- ordered WTe₁.₅S₀.₅ (Pm): r2SCAN+rVV10 volume 24.2 Å³/atom
- Fe4F13 (C2): r2SCAN+U volume 13.2 Å³/atom